Computed values

[rev-vdW-DF2] α-cristobalite SiO₂(101) surface with 4.9 single silanol groups per nm², band of the bend of OH bonded to Si (the higher in wavenumber of 2 such; one mode per cell) at the reacting site before the step Hf-O-H* + AlMe3 → Hf-O-AlMe2* + CH4 (earlier: HfCl4 binds at O-H and loses Cl as HCl, then H2O replaces the grafted group's Cl with OH, releasing HCl (three times)), supercell cross-section 1.6 nm² (remark: such values missed their lab check in r2SCAN+rVV10): ω_harm = 1074 1/cm